DFT results

| formula | system | theory | remark | ⁷¹Ga quadrupole coupling C_Q (eQV_zz/h) [MHz] | asymmetry parameter η of the electric field gradient tensor |
|---|---|---|---|---|---|
| underdense amorphous InGaZnO₄ of density 5.24 g/cm³ | Ga atom (bonded to 4 O; 3.98 Å from the defect) at an O vacancy (charge +2; the missing O was bonded to 1 In and 2 Zn; nearest metals Zn at 2.2 Å, In at 2.4 Å, Zn at 3.0 Å, Ga at 3.1 Å and Ga at 3.2 Å) | DFT (r2SCAN) | such values missed their lab check; a learned potential made the glass | -15.8 | 0.51 |